Computed values

Task: estimate the r2SCAN+U+rVV10 result for monoclinic Br12K4OTi4 [C2/m, No. 12].
Answer: mean Bader charge (K) 0.87 e, mean Bader charge (Ti) 1.66 e, mean Bader charge (O) -1.38 e and mean Bader charge (Br) -0.73 e

Task: estimate the r2SCAN result for tetragonal NbRh2Pt6 intermetallic [P42/mnm, No. 136].
Answer: mean Bader charge (Nb) 1.72 e, mean Bader charge (Rh) 0.01 e and mean Bader charge (Pt) -0.29 e

Task: estimate the r2SCAN result for tetragonal Ga2PSb [I-42d, No. 122].
Answer: mean Bader charge (Ga) 0.64 e, mean Bader charge (Sb) -0.41 e and mean Bader charge (P) -0.88 e

Task: estimate the r2SCAN result for tetragonal Ce2MgCu2 intermetallic [P4/mbm, No. 127].
Answer: mean Bader charge (Ce) 1.15 e, mean Bader charge (Mg) 0.67 e and mean Bader charge (Cu) -1.48 e

Q: What does r2SCAN+rVV10 give for monoclinic C9H8Br2O [P21/c, No. 14]?
A: The mean Bader charge (C) is 0.04 e, the mean Bader charge (H) is 0.14 e, the mean Bader charge (O) is -1.22 e and the mean Bader charge (Br) is -0.14 e.

Q: What does r2SCAN+rVV10 give for monoclinic Fr2PoS2Sn [C2/m, No. 12]?
A: The mean Bader charge (Fr) is 0.80 e, the mean Bader charge (Sn) is 1.24 e, the mean Bader charge (Po) is -0.69 e and the mean Bader charge (S) is -1.07 e.

Task: estimate the r2SCAN result for MgRh4Ga3 [R-3m].
Answer: mean Bader charge (Mg) 1.61 e, mean Bader charge (Rh) -0.84 e and mean Bader charge (Ga) 0.58 e

Task: estimate the r2SCAN result for orthorhombic MgZrAgIn intermetallic [Pmmm, No. 47].
Answer: mean Bader charge (Mg) 1.48 e, mean Bader charge (Zr) 1.13 e, mean Bader charge (Ag) -1.36 e and mean Bader charge (In) -1.25 e

Task: estimate the r2SCAN result for tetragonal Y4IrAu3 intermetallic [P4/mmm, No. 123].
Answer: mean Bader charge (Y) 1.72 e, mean Bader charge (Ir) -1.94 e and mean Bader charge (Au) -1.65 e

Task: estimate the r2SCAN result for YMgRh2Si2 [P-3m1].
Answer: mean Bader charge (Y) 1.74 e, mean Bader charge (Mg) 1.61 e, mean Bader charge (Rh) -1.41 e and mean Bader charge (Si) -0.26 e

Q: What does r2SCAN+U give for orthorhombic lead lanthanum iron oxide PbLaFe2O6 [Imm2, No. 44]?
A: The mean Bader charge (Pb) is 1.43 e, the mean Bader charge (La) is 2.19 e, the mean Bader charge (Fe) is 1.95 e and the mean Bader charge (O) is -1.25 e.

Q: What does r2SCAN give for Zr5Si3S [P63/mcm]?
A: The mean Bader charge (Zr) is 1.35 e, the mean Bader charge (Si) is -1.77 e and the mean Bader charge (S) is -1.41 e.

Q: What does r2SCAN+rVV10 give for C26H40O2 [P-1]?
A: The mean Bader charge (C) is 0.08 e, the mean Bader charge (H) is 0.01 e and the mean Bader charge (O) is -1.16 e.

Q: What does r2SCAN give for Cr2Rh5 [C2/c]?
A: The mean Bader charge (Cr) is 0.90 e and the mean Bader charge (Rh) is -0.36 e.

Task: estimate the r2SCAN result for orthorhombic V2MnGa intermetallic [Immm, No. 71].
Answer: mean Bader charge (V) 0.48 e, mean Bader charge (Mn) -0.25 e and mean Bader charge (Ga) -0.72 e

Q: What does r2SCAN+U give for triclinic CoMn3Ni2O24P6 [P1, No. 1]?
A: The mean Bader charge (Ni) is 1.46 e, the mean Bader charge (Co) is 1.90 e, the mean Bader charge (Mn) is 2.09 e, the mean Bader charge (P) is 3.90 e and the mean Bader charge (O) is -1.44 e.